Within DFT (PBEsol), the (100) face of SnSi$_{2}$CGe$_{2}$ (Imm2, orthorhombic) (3.8 Å film) is found to have a VBM depth below vacuum of 4.89 eV. The (100) face of rutile SnO$_{2}$ (P4$_{2}$/mnm, tetragonal) (4.8 Å film) was studied in DFT (PBE), where its VBM depth below vacuum equals 8.03 eV. As measured, SnO2 (P42/mnm) has an ionisation energy of 7.9 eV (valence band maximum relative to vacuum). Within revPBE+D3(BJ), the (11$\bar{2}$0) face of In$_{2}$Ga$_{2}$AlP$_{5}$ (R3m, rhombohedral) (7.9 Å film) is found to have a VBM depth below vacuum of 5.36 eV. The (100) face of Ga$_{3}$PAs$_{2}$ (Imm2, orthorhombic) (4.0 Å film) was studied in r2SCAN+D3(BJ)-ATM, where its VBM depth below vacuum equals 5.59 eV. Within DFT (PBE), the (010) face of AlTaO$_{4}$ (Pbcn, orthorhombic) (5.6 Å film) is found to have a VBM depth below vacuum of 7.50 eV. Within DFT (PBE), the (100) face of MgZnO$_{2}$ (Ama2, orthorhombic) (8.2 Å film) is found to have a VBM depth below vacuum of 5.59 eV. Within DFT (PBE), the (110) face of FeSbO$_{4}$ (I4$_{1}$md, tetragonal) (9.4 Å film) is found to have a VBM depth below vacuum of 6.13 eV. Within DFT (PBE), the (11$\bar{2}$0) face of Ge$_{4}$Si$_{3}$C (P3m1, trigonal) (3.8 Å film) is found to have a VBM depth below vacuum of 4.86 eV. Within DFT-LDA, the (110) face of BeZnO$_{2}$ (I$\bar{4}$2d, tetragonal) (9.0 Å film) is found to have a VBM depth below vacuum of 6.73 eV. Within PBE+D4, the (11-20) surface of LiAlS2 (R3m) (5.7 Å film) is found to have a VBM depth below vacuum of 6.11 eV. The (11-20) surface of Al2PAs (R3m) (15.8 Å film) was studied in DFT (PBE), where its VBM depth below vacuum equals 5.58 eV. The (11$\bar{2}$0) face of Ga$_{2}$AsSb (P3m1, trigonal) (6.3 Å film) was studied in vdW-DF2, where its VBM depth below vacuum equals 5.07 eV.